Calculated properties

NaMgAlIrO6 (R3) by r²SCAN+rVV10 => modulus of elasticity in shear 96 GPa, Young's modulus of elasticity 246 GPa
V2Fe2CoCdO10 (Pmn21) by r2SCAN meta-GGA => modulus of elasticity in shear 32 GPa, Young's modulus of elasticity 85 GPa
Ta4Hf8C7N4 (P3m1) by r2SCAN meta-GGA => modulus of elasticity in shear 176 GPa, Young's modulus of elasticity 434 GPa
Co5Ge (C2/m) by r2SCAN meta-GGA => modulus of elasticity in shear 87 GPa, Young's modulus of elasticity 225 GPa
InMoV2 (Fm-3m) by r2SCAN meta-GGA => modulus of elasticity in shear 65 GPa, Young's modulus of elasticity 170 GPa
CoErGe (P4/nmm) by r2SCAN meta-GGA => modulus of elasticity in shear 57 GPa, Young's modulus of elasticity 143 GPa
GaZn2MgN3 (P63mc) by r2SCAN meta-GGA => modulus of elasticity in shear 79 GPa, Young's modulus of elasticity 201 GPa
Ni4Fe3NaSb4 (P-43m) by r2SCAN meta-GGA => modulus of elasticity in shear 50 GPa, Young's modulus of elasticity 129 GPa